## N solute atom at the [11̄0]-axis Σ3 symmetric tilt CSL boundary on the (112) plane of bcc Ta, most energetically favourable interstice, solute density of one atom per 0.80 nm²
r2SCAN results
remark: this method missed its lab check
segregation energy from an interstitial site in bulk Ta (negative if bound): -0.39 eV